Task: estimate the r2SCAN-D4/SMD//B3LYP-D4 result for aqueous-phase scission of the yttrium–oxygen bond in Y(OH)F(H2O)-OY(OH)2(H2O) (a molecular model for Y2O3) by the HF2⁻ ion (3 added explicit waters, c(etchant) = 1 mol/L, via initial addition of the new group to the metal) (remark: this method missed its lab check; includes the metal's uptake of water; the metal may hold too few waters; forms with a further bridge, which can be much lower, were left out).
Answer: Gibbs energy of the second transition state relative to the separated reactants (Y-F forms, 25 °C) -104.5 kJ/mol, Gibbs energy of the second intermediate relative to the separated reactants (with the bond whole and a new group other than water on the metal, 25 °C) -147.1 kJ/mol and Gibbs energy of the third transition state relative to the separated reactants (Y-O forms and Y-O breaks, 25 °C) -100.0 kJ/mol

Task: estimate the LC-ωPBE-D3(BJ)/SMD//B3LYP-D4 result for the aqueous cleavage of the Ge-Si bond of Ge(OH)-Si at a corner of a ten-atom cage cut from silicon and capped with H, as on a (111) face, with Si elsewhere (a cluster model of SiGe) by OH⁻ (3 additional explicit water molecules, 1 M etchant, associative mechanism) (remark: this method missed its lab check; no saddle was found, so a constrained structure stands in for it).
Answer: Gibbs energy of the second transition state relative to the separated reactants (Ge-Si breaks, 25 °C) 95.9 kJ/mol

Q: What does LC-ωPBE-D3(BJ)/SMD//B3LYP-D4 give for the aqueous oxidation of the Si-Si bond of Si(OH)3-SiH(SiH3)2 (a cluster model of silicon) by peracetic acid (3 further explicit waters, etchant at 1 mol/L, multistep oxidation) (remark: this method missed its lab check; in ωB97M-V/SMD it lies below a neighboring minimum, so is no barrier from that side)?
A: The Gibbs energy of the second transition state relative to the separated reactants (H transfer, 25 °C) is 56.3 kJ/mol.

Q: What does r2SCAN-D4/SMD//B3LYP-D4 give for Hf silicate Hf-O scission by HF2⁻ (HfF3-OSi(OH)3 cluster, aqueous phase) (3 added explicit waters, c(etchant) = 1 mol/L, via initial addition of the new group to the metal) (remark: this method missed its lab check; includes the metal's uptake of water; the metal may hold too few waters; forms with a further bridge, which can be much lower, were left out)?
A: The Gibbs energy of the second transition state relative to the separated reactants (Hf-F forms and H transfer, 25 °C) is -80.9 kJ/mol, the Gibbs energy of the second intermediate relative to the separated reactants (with the bond whole and a new group other than water on the metal, 25 °C) is -129.7 kJ/mol and the Gibbs energy of the third intermediate relative to the separated reactants (with the bond whole and a new group other than water on the metal, 25 °C) is -137.8 kJ/mol.

Task: estimate the ωB97M-V/SMD//B3LYP-D4 result for the aqueous cleavage of the Si-P bond of SiH2(OH)-PH2 (a cluster model of phosphorus-doped silicon) by OH⁻ with N(CH3)4⁺ (1 M pre-complexed etchant, +3 explicit H2O, associative route) (remark: this method missed its lab check; in ωB97M-V/SMD it lies below a neighboring minimum, so is no barrier from that side).
Answer: Gibbs energy of the second transition state relative to the separated reactants (Si-P breaks, 25 °C) -5.8 kJ/mol

Q: What does ωB97M-V/SMD//B3LYP-D4 give for the aqueous cleavage of the Sn-O bond of Sn(CH3)2(OH)-OSn(OH)2CH3 (a cluster model of a tin-oxo resist) by F⁻ (3 added explicit waters, c(etchant) = 1 mol/L, via initial addition of the new group to the metal) (remark: this method missed its lab check; no saddle was found, so a constrained structure stands in for it; includes the metal's uptake of water; the metal may hold too few waters; forms with a further bridge, which can be much lower, were left out)?
A: The Gibbs energy of the second transition state relative to the separated reactants (Sn-O breaks, 25 °C) is 16.2 kJ/mol.

Q: What does ωB97M-V/SMD//B3LYP-D4 give for the breaking of the germanium–germanium bond in GeH(GeH3)2-GeH3 (a molecular model of germanium) by the HF2⁻ anion with the NH4⁺ cation in water (adduct-free direct pathway, 1 M etchant as a preformed complex, 3 added explicit waters) (remark: this method missed its lab check; the vibrations don't confirm a saddle)?
A: The Gibbs energy of the second transition state relative to the separated reactants (H transfer, 25 °C) is 153.0 kJ/mol.

Task: estimate the LC-ωPBE-D3(BJ)/SMD//B3LYP-D4 result for the aqueous cleavage of the Si-O bond of Si(OH)F2-OH by F⁻ with NH4⁺ (1 M pre-complexed etchant, +3 explicit H2O, associative route) (remark: this method missed its lab check; in ωB97M-V/SMD it lies below a neighboring minimum, so is no barrier from that side).
Answer: Gibbs energy of the second transition state relative to the separated reactants (2 H transfers, 25 °C) 29.1 kJ/mol